Computed values

Crystal  Space group  Case  Method  Substitution energy [eV]
tetragonal MnCo2Si  P4/mmm, #123  substitutional arsenic impurity at the silicon site, 1 in 8  r²SCAN  1.17